DFT results

formula  symmetry  system  theory  remark  result
Sr₅PbTe₆  P3̄1m  -  N12  -  longitudinal speed of sound in a polycrystal 3.324 km/s; transverse speed of sound in a polycrystal 1.881 km/s; elastic Debye temperature 187.4 K
2H delafossite YCuO₂  -  point defect Mn_{Cu}, 1 in 8  r2SCAN+rVV10  doubtful: it includes the strain energy of another functional's geometry  substitution energy -0.5 eV
beta-PbO₂(100) surface  -  10.0 Å film  GW (G0W0 from r2SCAN)  -  calculated smallest direct gap 1.374 eV
GaI₂(100) surface  C2  16.5 Å film  r²SCAN  -  surface energy 0.1 J/m2